Simulation summary

transition-state theory on r2SCAN+rVV10 run on α-cristobalite SiO2(101) with 4.9 single silanols per nm², etch step (*O)3SiH + H2O(g) → (*O)2SiH(OH) + *OH (H2O breaking the Si-O back bond), 1.63 nm² cell (remark: this method missed its lab check on barriers) finished: log10(rate/s⁻¹) per free site, from the gas at 1 Torr and 25 °C = -17.4, log10(rate/s⁻¹) per free site, from the gas at 1 Torr and 250 °C = -9.1, log10(rate/s⁻¹) per free site, from the gas at 1 Torr and 600 °C = -4.5, log10 of the rate constant (s⁻¹) from the adsorbed state at 25 °C = -17.2, log10 of the rate constant (s⁻¹) from the adsorbed state at 250 °C = -4.7, log10 of the rate constant (s⁻¹) from the adsorbed state at 600 °C = 2.0
transition-state theory on RPBE//r2SCAN+rVV10 run on Si0.5Ge0.5(100)-(2×1), with one Cl on each dimer atom, etch step (*Ge)2(*GeCl)SiCl + HCl(g) → (*Ge)(*GeCl)SiCl2 + *GeH (HCl breaking the Si-Ge back bond), at the Si that starts bonded to Cl at 2.04, Ge at 2.38, Ge at 2.39 and Ge at 2.46 Å, whose 2.38 Å bond breaks, 1.22 nm² cell (remark: r2SCAN+rVV10 missed its lab check on barriers; one random arrangement of the alloy) finished: log10(r/s⁻¹) for barrier crossing per vacant site from the gas at 1 Torr and 25 °C = -35.5, log10(r/s⁻¹) for barrier crossing per vacant site from the gas at 1 Torr and 250 °C = -19.0, log10(r/s⁻¹) for barrier crossing per vacant site from the gas at 1 Torr and 600 °C = -10.2
transition-state theory on rev-vdW-DF2//r2SCAN+rVV10 run on F-Si(100) surface (2×1, 1 F on each dimer atom), etch step (*Si)2(*SiF)SiF + H2O(g) → (*Si)2(*SiF)Si(OH) + HF(g) (H2O replacing F), 1.18 nm² cell (remark: r2SCAN+rVV10 missed its lab check on barriers) finished: log10(r/s⁻¹) for barrier crossing per vacant site from the gas at 1 Torr and 25 °C = -5.9, log10(r/s⁻¹) for barrier crossing per vacant site from the gas at 1 Torr and 250 °C = -2.4, log10(r/s⁻¹) for barrier crossing per vacant site from the gas at 1 Torr and 600 °C = -0.4, log10 of the rate constant in s⁻¹ for reaction from the adsorbed state at 25 °C = -4.2, log10 of the rate constant in s⁻¹ for reaction from the adsorbed state at 250 °C = 2.8, log10 of the rate constant in s⁻¹ for reaction from the adsorbed state at 600 °C = 6.5
transition-state theory on ωB97M-V//r2SCAN+rVV10 with a CCSD(T) cluster correction run on hydrogen-covered germanium (001) 2×1 surface, reaction BCl3(g) + H* → BCl2* + HCl(g) (exchange with a surface group; the two bonds swap partners) at a surface Ge atom, 2.56 nm² cell (remark: not checked against measurements) finished: log10(rate/s⁻¹) per free site from the gas at 1 Torr, 300 °C = -9.1, log10(rate/s⁻¹) per free site from the gas at 1 Torr, 400 °C = -7.4, log10(rate/s⁻¹) per free site from the gas at 1 Torr, 500 °C = -6.1, log10 of the rate constant in s⁻¹ from the adsorbed state at 300 °C = 0.4, log10 of the rate constant in s⁻¹ from the adsorbed state at 400 °C = 2.3, log10 of the rate constant in s⁻¹ from the adsorbed state at 500 °C = 3.7